We ran r2SCAN-D4//ωB97X-D3(BJ) on gaseous ZrCpCl2 (name: dichloro(cyclopentadienyl)zirconium) (remark: not checked against measurements; a ground state's spin is unsure) and found that its adiabatic electron affinity (AEA) is 0.98 eV and its VDE (anion) is 1.21 eV.

When gaseous Sr(C5Me5)2 (name: bis(pentamethylcyclopentadienyl)strontium) is calculated with PBE0-D3(BJ)//ωB97X-D3(BJ) (remark: not checked against measurements; more diffuse functions might bind the anion more), the adiabatic electron affinity (AEA) is 0.30 eV and the VDE (anion) is 0.37 eV.

When gaseous C2F5CH=CH2 (name: 3,3,4,4,4-pentafluoro-1-butene) is calculated with r2SCAN-D4//ωB97X-D3(BJ) (remark: not checked against measurements; the ion is at best metastable; a dipole-bound anion wouldn't show in this basis), the adiabatic EA with a considerably stretched optimized anion is 0.19 eV.

When gaseous HOCO (name: hydroxyformyl radical) is calculated with r2SCAN-D4//ωB97X-D3(BJ) (remark: this method's mean absolute error is over its lab check's limit), the adiabatic electron affinity (AEA) is 1.27 eV.